compound	symmetry	case	method	remark	result
zinc-blende ZnSe	F-43m	vacancy of Se next to a vacancy of Zn, charge -2, atom: Zn with 4 Se at 2.38 to 2.49 Å, 3.9 Å from the defect	HSE06 ΔSCF on r²SCAN geometries	such values missed their lab check, which had only other elements	Zn 2p core-level shift relative to the perfect crystal -0.82 eV
amorphous GaZnO_x (Ga/Zn = 1/2)	-	Zn atom (with a share of the trapped electrons; neighbours O at 1.98, 2.04 and 2.23 Å; nearest metal Zn at 2.34 Å; 4.12 Å from the defect) at interstitial H (charge -1; as a hydroxyl; nearest metals Zn at 2.2 Å, Zn at 2.4 Å, Zn at 2.4 Å, Zn at 2.4 Å and Zn at 2.7 Å)	LAK ΔSCF on r²SCAN geometries	not checked against measurements; a learned potential made the glass; metals trap two of the electrons, and in HSE06 such forms are almost never as stable as charge +1; includes a lasting rearrangement of the glass; without the cell's charged background, about 0.2 eV higher per unit of positive charge	Zn 2p core-level binding energy shift relative to the Zn average in the defect-free film -0.50 eV